First-principles data

Crystal; Symmetry; System; Theory; Mean nearest-neighbour distance [Å]; Slab thickness d between the centres of the outermost atoms [Å]; Closest atom–atom distance [Å]
TiCu4; Pnma; (100) surface, 8.9 Å film; r²SCAN; 2.485; 7.490; 2.420
sodium magnesium antimonide (NaMgSb); #129; (101) slab, thickness t = 11.8 Å; r²SCAN; 2.937; 11.72; 2.735